Simulation summary

## an isolated pair of neutral Cl and Hg atoms, lowest electronic state found, relative to the separate atoms
scalar-relativistic LDA results
remark: not checked against measurements
pair potential V(r) at r = 1.3 Å: 39.20 eV
pair potential V(r) at r = 1.4 Å: 24.93 eV
pair potential V(r) at r = 1.5 Å: 15.41 eV
pair potential V(r) at r = 1.6 Å: 9.080 eV
pair potential V(r) at r = 1.8 Å: 2.197 eV
pair potential V(r) at r = 2 Å: -0.576 eV

## isolated Kr⁰–Bi⁰ atom pair, ΔE = E_pair − ΣE_atom, lowest electronic state identified
scalar-relativistic r²SCAN results
remark: not checked against measurements; lacks spin-orbit coupling, which matters here
pair potential V(r) at r = 1.1 Å: 185.7 eV
pair potential V(r) at r = 1.2 Å: 125.9 eV
pair potential V(r) at r = 1.3 Å: 86.92 eV
pair potential V(r) at r = 1.4 Å: 60.65 eV
pair potential V(r) at r = 1.5 Å: 42.59 eV
pair potential V(r) at r = 1.6 Å: 30.03 eV